Computed values

* wurtzite AlN (P63mc), Zr on Al's site next to interstitial N, charge 0, Cs symmetry: HSE06 at r2SCAN's lattice bond length N-N (at the defect) 1.463 Å